DFT results

Task: estimate the PBEsol result for the (101) face of ScV₂Ga₄ (I4/mmm) (d_slab = 4.0 Å).
Answer: computed bandgap energy 0.00 eV

Q: What does HSE06 give for BaMg₆Ag₄ (P-6m2)?
A: The computed bandgap energy is 0.00 eV.

Task: estimate the HISS result for the (100) surface of ZrNi5B2 (Immm) (8.4 Å film).
Answer: computed bandgap energy 0.00 eV

Q: What does HSE06 give for the (10-10) face of Y₃CBi (P6₃/mmc) (d_slab = 17.5 Å)?
A: The computed bandgap energy is 0.00 eV.